Calculated properties

| compound | symmetry | case | functional | remark | result |
|---|---|---|---|---|---|
| RuSi | Pm$\bar{3}$m, #221 | Ar bound to the Ru vacancy, Ar coordinated by 8 Si and 6 Ru, vacancy formation energy included, Ar referenced to Ar gas and removed Ru to elemental Ru | RPBE on rescaled r2SCAN geometries | not checked against measurements | solution energy (without zero-point energy) 10.16 eV; solution energy (with zero-point energy from r2SCAN) 10.20 eV |
| AlN | - | $\mathrm{Ta_{Al}}$, net magnetization 0 μB (q = +2), 1 μB (q = +1) | DD-r2SCAN | such values missed their lab check | vertical emission energy if radiative (electron capture at charge +2) 2.00 eV; vertical photoionization energy (electron release from charge +1) 3.75 eV; vertical emission energy if radiative (hole capture at charge +1) 2.90 eV; vertical photoionization energy (hole release from charge +2) 4.65 eV |
| bare Au(111) substrate | - | ordered monolayer of the phosphonic acid C6H6F9O3P (R-PO(OH)2 → RPO3H* + ½ H2, R = 1H,1H,2H,2H-perfluorohexyl), coverage 3.43 molecules nm⁻², 1 per surface cell | rev-vdW-DF2 | without the herringbone reconstruction | number of gauche bonds in the tails 0 per cell; mean number of bonds to the surface 2 per molecule; mean bond length from the molecule's O to the surface's Au 2.31 Å |
| Ru(0001) surface with a 1/4 ML p(2×2) oxygen adlayer in hcp hollow sites | - | C atom (in a molecule with no bond to the surface; bonded to 3 H and C) of intact adsorbed SiMe3(OEt), adsorbate coverage of 0.99 per nm² | RPBE ΔSCF on r2SCAN+rVV10 geometries | its lab check passed, but had no case like this | core-level C 1s binding energy (from the Fermi level, calibrated to one measured line) 284.39 eV |
| wurtzite ZnO | P63mc | Mo on Zn's site, charge +2, 2 unpaired electrons, no free-carrier scattering, 1e20 defects/cm³ | r2SCAN + T-matrix and Boltzmann transport | this method missed its lab check on dopants that give free carriers; the defect's scattering is probably a little low; leaves out scattering by the defect's spin or reorientation; rough, as an atom is too loosely held to be harmonic; its structure depends on the supercell's size | lattice thermal conductivity at 300 K (perpendicular to c) 27.4 W/(m K); lattice thermal conductivity at 300 K (along c) 25.1 W/(m K) |
| hydroxylated monoclinic HfO2(001), with 7.6 bridging OH per nm² | - | Ti atom (in C9H21O3Ti; bonded to 3 O, and to 3 O of the surface) of the adsorbed product of the step O-H* + Ti(OiPr)4 → O-Ti(OiPr)3* + iPrOH, coverage 0.95 per nm² | HSE06 ΔSCF on r2SCAN+rVV10 geometries | not checked against measurements; the product may have lower forms; less sure for a transition metal in a compound | core-level Ti 2p3/2 binding-energy shift (relative to Ti bonded to 4 O in gaseous Ti(OiPr)4) 0.36 eV |
| bare Ir(111) | - | band of the bend of CH bonded to two C and Ir (mixed with the C-C stretch of CH bonded to two C and Ir; the highest in wavenumber of 5 such; 2 modes per cell) at the reacting site after the step RuCp2 → Ru(C5H5)* + C5H5*, 1.0 nm² cell | r2SCAN+rVV10 | such values missed their lab check in r2SCAN+rVV10; the product may have lower forms | harmonic wavenumber of the band's lowest mode 1359 cm-1; harmonic wavenumber of the band's highest mode 1390 cm-1 |
| the reaction Si3H8* → SiH3SiH2* + SiH3* on Ni/Si-terminated NiSi(111) precovered with 1.9 (Cp) per nm² | - | 1.54 nm² cell | rev-vdW-DF2 | this method missed its lab check on clean surfaces' barriers | activation barrier from the adsorbed reactant 0.76 eV; reverse activation barrier from the separately adsorbed products 2.28 eV; energy of the transition state relative to the gas-phase reactant 0.16 eV |
| am-InGaZnO$_4$ | - | Zn atom (neighbours O at 1.97, 2.01, 2.16 and 2.18 Å; nearest metal Ga at 2.68 Å; 1.9 Å from the defect) at an O vacancy holding one H (charge 0; as H on metal; the missing O was bonded to 1 In, 1 Ga and 1 Zn; nearest metals Ga at 1.9 Å, Zn at 1.9 Å, In at 2.5 Å, Ga at 2.6 Å and In at 2.9 Å) | HSE06 on r2SCAN geometries | not checked against measurements; a learned potential made the glass; it may ionize in a larger cell; the isotropic part lacks core polarization; this form is never the stable one in HSE06 | isotropic ⁶⁷Zn hyperfine coupling 131 MHz; principal ⁶⁷Zn hyperfine value (smallest in size) 122 MHz; principal ⁶⁷Zn hyperfine value (middle in size) 124 MHz; principal ⁶⁷Zn hyperfine value (largest in size) 148 MHz |
| bare Rh(111) substrate | - | ordered monolayer of the amine C6H7N (R-NH2 → RNH2*, R = phenyl), coverage 4.02 molecules nm⁻², 2 per surface cell | rev-vdW-DF2 | this kind of calculation missed its lab check; such tilts were far too large | mean tilt of the tails from the surface normal 46 degrees |
| the reaction Ti(CH3)Cl3* → Ti(CH3)Cl2* + Cl* on Al-terminated Al3Ti(110) precovered with 3.6 CH3CH(CH2)CH3 per nm² | - | 1.4 nm² cell | r2SCAN+rVV10//rev-vdW-DF2 | the same calculation in rev-vdW-DF2 missed its lab check on clean surfaces' barriers; the barrier may be too high, as the path starts above the reactants' lowest state; the clean surface was searched harder than the layer; DFT didn't follow the whole path; it binds differently on the clean surface | energy of the transition state less that on the clean surface, both relative to the gas 2.17 eV |
| a free-standing (110) film of 6 cation layers cut from rutile (P42/mnm) TiO2 | - | 2×1 cell, bare, doped with 1 Y for Ti and 1 interstitial H per 38 Å² cell, dopants in the middle layers | PBEsol on r2SCAN+rVV10 geometries | not checked against measurements | solution energy (taking up bixbyite Y2O3 and H2O and giving off rutile TiO2) 0.664 eV per Y; magnitude of the change on doping in the vacuum-level step 0.42 eV |
| single Zr adatom on bare CoSi2(111), ending in a Si-Co-Si trilayer | - | - | RPBE | the same calculation in r2SCAN+rVV10 missed its lab check on barriers | hopping diffusion barrier in the easiest direction 1.559 eV |
| the aqueous conversion of [La(C2H4NO2)2(H2O)5]⁺ (capped square antiprismatic, singlet, ligand bound by 2 amine N and 2 carboxyl O) to [La(C2H4NO2)2(H2O)6]⁺ (capped square antiprismatic, singlet, ligand bound by 1 amine N and 2 carboxyl O) | - | balanced by liquid water; ligand, in any protonation state: glycinate | r2SCAN-D4/SMD//B3LYP-D4 with no outer waters | not checked against measurements | standard Gibbs energy change at 25 °C 8.1 kJ/mol |
| Al | Fm-3m | adsorbed atomic C on the (111) surface, unreconstructed, with the B step (close-packed, with a triangular microfacet), on the vicinal (332) surface with terraces 13.1 Å wide, one C per 8.5 Å of step | RPBE on rescaled PBEsol geometries | the same calculation in r2SCAN+rVV10 missed its lab check; sensitive to the k-mesh | binding energy to the step (from its best terrace site to its best step site, positive if it gathers at steps) 0.21 eV; change in the step energy per length (on moving the C from the terrace to the step) -25 meV/Å; log10 of the ratio of its best step site's occupancy to its best terrace site's (dilute Boltzmann estimate at 25 °C) 3.6; log10 of the ratio of its best step site's occupancy to its best terrace site's (dilute Boltzmann estimate at 200 °C) 2.3; log10 of the ratio of its best step site's occupancy to its best terrace site's (dilute Boltzmann estimate at 400 °C) 1.6 |
| reaction Ni(Cp)* + H* → Ni* + CpH* on Al-terminated NiAl(100) | - | - | rev-vdW-DF2 | this method missed its lab check; the saddle is only one stage's, and another may be higher; DFT didn't follow the whole path | activation barrier from the separately adsorbed reactants 1.42 eV |
| AlSb | F$\bar{4}$3m, #216 | Al primary knock-on atom (PKA), one simulation of a primary knock-on atom with 4 bonds to antimony, 0 K cell of 144 atoms, launched with 13.1 eV roughly 3° off [111] and 3° from head-on toward a bonded neighbor, launch line passing 0.1 Å from the antimony atom 2.7 Å ahead | r2SCAN molecular dynamics | - | potential energy over the perfect crystal's (at 36.08 fs) 1.63 eV; potential energy over the perfect crystal's (at 54.74 fs) 3.62 eV; potential energy over the perfect crystal's (at 82.19 fs) 6.73 eV; potential energy over the perfect crystal's (at 120.87 fs) 10.13 eV; potential energy over the perfect crystal's (at 184.18 fs) 9.54 eV; potential energy over the perfect crystal's (at 271.84 fs) 8.80 eV |
| cleavage of Si-O in Si(CH$_2$CH$_2$CF$_3$)(OH)$_2$-OSiH$_3$ by the HF/H$_3$O⁺ pair in water, Si(CH$_2$CH$_2$CF$_3$)(OH)$_2$-OSiH$_3$ being a cluster model of either a low-k film or a silane monolayer | - | associative reaction path, 1 M etchant as a preformed complex, 3 added explicit waters | PBE0-D3(BJ)/SMD//B3LYP-D4 | this method missed its lab check | Gibbs energy of the fourth transition state relative to the separated reactants (Si-O breaks, 25 °C) 53.9 kJ/mol; Gibbs energy of the product complex relative to the separated reactants (25 °C) 20.0 kJ/mol |
| gaseous InC6H16NO in the saturated vapor over solid In2(C2H6NO)2(Et)4 (C2H6NO has SMILES NCC[O-]) | - | molecular crystal, space group P21/c, 2 formula units per primitive cell, hypothetical packing copied from the Al analogue | PBE0-D4//rev-vdW-DF2 | the same calculation in rev-vdW-DF2 missed its lab check on differences between like compounds; melting and decomposition are ignored; this method overstates metal-organics' vapor pressures, on average over tenfold | mole fraction (at the temperature where the vapor pressure is 1 Torr) 0.00028 |
| cubic Y$_2$O$_3$ | - | $\mathrm{v_{O}}$-$\mathrm{Al_{Y}}$ complex, charge -1, spin 1/2, on the Y site with 6 O at a mean 2.28 Å, about C1 symmetry, nucleus: Y with 5 O at 2.15 to 2.37 Å, 3.62 Å from the atom with the most spin | HSE06 | hardly checked against measurements for such a metal; the orbital term is left out, and may be large; the isotropic part lacks core polarization | isotropic ⁸⁹Y hyperfine coupling a -26.1 MHz; axial ⁸⁹Y hyperfine coupling b (A∥ = a + 2b) -2.98 MHz |
| CuAl$_2$ | I4/mcm, #140 | C16-type, sheared along [1$\bar{1}$1] on the (110) plane, remaining stresses relaxed to zero | r²SCAN | - | volume change (at 1.4% shear strain) 0.0 %; volume change (at 3.5% shear strain) 0.1 %; volume change (at 7% shear strain) 0.1 %; volume change (at 10.5% shear strain) 0.3 %; volume change (at 14% shear strain) 0.5 %; volume change (at 17.5% shear strain) 0.6 % |
| one carbon atom adsorbed on a 1T-phase ZrS$_2$ monolayer | - | - | rev-vdW-DF2 | the same calculation in r2SCAN+rVV10 missed its lab check on barriers; the adatom is metastable, as it's lower once it enters or rearranges the surface; it may sink or react before it hops | hopping diffusion barrier in the easiest direction 1.321 eV |
| Q³ α-cristobalite SiO$_2$(101) surface (4.9 SiOH nm⁻²) | - | band of the rock of CH3 bonded to Si (mixed with the antisymmetric Si-C stretch of CH3 bonded to Si; the 3rd highest in wavenumber of 3 such; 2 modes per cell) at the reacting site before the step O-SiMe3* + HfCl4 → O-HfCl3* + SiMe3Cl (earlier: SiMe3(NMe2) binds at O-H and loses NMe2 as HNMe2), cell area 1.6 nm² | r2SCAN+rVV10 | such values missed their lab check in r2SCAN+rVV10; less sure, as it couples to atoms that were held | harmonic wavenumber of the band's lowest mode 665 cm-1; harmonic wavenumber of the band's highest mode 694 cm-1 |
| amorphous InGaZnO_x (In/Ga/Zn molar ratio 2/1/3) | - | O atom (bonded to 1 In, 1 Ga and 1 Zn; 3.04 Å from the defect) at an O vacancy holding two H (charge +2; as one H on metal and a hydroxyl; the missing O was bonded to 1 Ga and 3 Zn; nearest metals Zn at 1.9 Å, Zn at 2.0 Å, Zn at 2.3 Å, Ga at 3.1 Å and Zn at 3.4 Å) | r²SCAN | not checked against measurements; a learned potential made the glass; without the cell's charged background, about 0.2 eV higher per unit of positive charge; with the core hole its sign may differ | initial-state O 1s binding-energy shift (relative to its element's mean in the defect-free film) 0.07 eV; initial-state O 1s binding-energy shift (relative to the same atom without the defect) -0.02 eV |